First-principles data

When the (101) surface of Pd5AlSb (space group P4/mmm) is calculated with r2SCAN, the surface formation energy is 1.37 J m-2.
We ran PBEsol+DMFT at 600 K with U = 5 eV and no U on the anions on Fe9O10 (space group #2) (u: 5.0, double counting: following, bands: pbesol, kelvin: 600, wavelength: 633) (remark: with a gap that is probably too wide) and found that its DMFT reflectance at 633 nm is 16 %, its optical absorption coefficient α at λ = 633 nm (DMFT) is 2.8 per μm, its threshold energy hν for an absorption coefficient of 5 per μm (insulator, DMFT) is 2.5 eV and its DMFT solar absorptance of an insulating film 200 nm thick is 30 %.
We ran r2SCAN, quasi-harmonic to first order on NaGe2N3 (space group Cmc21) and found that its α_V/3 at room temperature (r2SCAN) is 5.5 ppm/°C, its r2SCAN average linear TEC in the range 300–1000 K is 7.1 ppm/°C, its thermodynamic Gruneisen parameter γ_th at room temperature from the r2SCAN meta-GGA is 1.02 and its constant-volume thermal pressure coefficient at room temperature from the r2SCAN functional is 2.45 MPa/K.
When Tb3GaO6 (space group Cmc21) is calculated with r2SCAN, the aa component of the lattice thermal conductivity tensor at room temperature (BTE with r2SCAN force constants) is 5.43 W/m-K, the b-axis lattice thermal conductivity at room temperature from the Boltzmann transport equation with r2SCAN is 4.67 W/m-K, the c-axis phonon thermal conductivity κ_ph at room temperature (Boltzmann transport equation, r²SCAN meta-GGA) is 7.21 W/m-K, the MFP below which phonons contribute 50% of κ_lat at room temperature (r²SCAN, BTE) is 70.4 nm, the isotope-pure κ_ph at room temperature, averaged over directions (BTE, r2SCAN) is 5.77 W/m-K and the four-phonon scattering fraction for heat-carrying modes at room temperature from the Boltzmann transport equation with r2SCAN is 5.0 %.
We ran r2SCAN, with independent particles on Sc4Pb2C (space group #139) and found that its film extinction coefficient at 193 nm is 2.15 and its film n at 193 nm is 0.92.
We ran r2SCAN on the (013) face of BaPt2SnBi (space group #11) and found that its surface formation energy is 0.69 J m-2.
We ran Boltzmann equation in r2SCAN+U on Ba2SrY2Cu2PtO10 (space group #12) and found that its κ_C/(κ_P + κ_C) at room temperature (r2SCAN+U phonon BTE) is 10.29 % and its r2SCAN+U BTE mode-averaged phonon linewidth normalized by frequency at room temperature is 2.02 %.
We ran r2SCAN+rVV10 on the (131) face of Ca2Ni2Cu (space group #64) (no spin) and found that its workfunction is 3.25 eV.
When Chevrel phase LiMo6Se8 (space group #148) is calculated with r2SCAN, the bulk modulus K is 41 GPa.
When SrGa4Se7 (space group #7) (temperature: 300) is calculated with Boltzmann equation in r2SCAN+rVV10, the average κ_L at room temperature (BTE, r2SCAN) is 0.63 W/m-K, the κ_lat along the lowest-conductivity axis (T = 300 K, BTE, r²SCAN) is 0.51 W/m-K, the ratio of maximum to minimum directional lattice thermal conductivity at room temperature from the Boltzmann transport equation with the r2SCAN functional is 1.70, the ⟨Γ/ω⟩ (phonon BTE, r2SCAN, 300 K) is 2.94 % and the off-diagonal share of the lattice thermal conductivity at room temperature from r2SCAN Boltzmann transport is 27.69 %.
We ran r2SCAN on β-moly disilicide (space group #180) and found that its ΔE_f is -0.44 eV atom⁻¹. In the lab, MoSi2 (tetragonal, I4/mmm) shows a formation enthalpy of -131.8 kJ/mol, or -0.4553 eV/atom (298 K).
We ran r2SCAN on the (10-11) surface of Nb5Si3 (space group P63/mcm) and found that its surface formation energy is 2.35 J m-2.
We ran r2SCAN+rVV10 on BiScSe3 (space group #11) and found that its ΔE_f is -1.17 eV atom⁻¹.
We ran r2SCAN on Ta5Mo4Fe (space group #123) and found that its bulk modulus K is 232 GPa.
When BaZn2(BO3)2 (space group #19) is calculated with HSE06, the computed energy band gap is 5.21 eV.
We ran r2SCAN on L11 NiCu and found that its degree of cancellation of the positive thermal expansivity contribution by negative-γ phonon modes at room temperature (r2SCAN meta-GGA) is 0.00 %, its mean linear thermal expansion coefficient at room temperature within the full quasi-harmonic approximation (r2SCAN) is 13.7 ppm/°C and its thermally induced film stress on silicon per unit temperature difference (from the r2SCAN expansion coefficient) is 3.16 MPa/K.
We ran a thermal average over PBEsol's bands (fitted to HSE06's) on lithium calcium orthosilicate (space group #121) and found that its n-type conductivity effective mass from HSE06 bands is 0.508 m_0.
When CaLa3Ir8 (space group R3m) is calculated with r2SCAN, the line resistivity at 8 nm linewidth and 300 K (square cross-section, r2SCAN) is 153.0 μΩ·cm.
We ran r2SCAN on Li4OsH6 (space group #167) and found that its average volume per atom is 8.9 Å3/atom.
We ran r2SCAN on Gd6TeO12 (space group #148) and found that its ΔE_f is -3.29 eV atom⁻¹.
When ZrNi2Al5 (space group #139) is calculated with r2SCAN+rVV10, the G-modulus is 97 GPa and the elastic modulus is 234 GPa.
When Y2PdSb2 (space group P-4m2) is calculated with r2SCAN, the net spin moment is 0.00 μB/atom.
When LiFeF3 (space group Cmc21) is calculated with Boltzmann equation in r2SCAN+U (remark: without scattering by spins), the κ_L,max/κ_L,min at room temperature from the r²SCAN+U phonon BTE is 2.42, the lattice thermal conductivity along the least conductive direction at room temperature (BTE, r2SCAN+U) is 3.05 W/m-K and the average κ_lat (r2SCAN+U, 300 K) is 4.92 W/m-K.
When 2H β-gallium monoselenide is calculated with optB86b-vdW, the ΔE_f is -0.56 eV atom⁻¹. In experiments on GaSe (phase not stated), the formation enthalpy is -161.2 kJ/mol.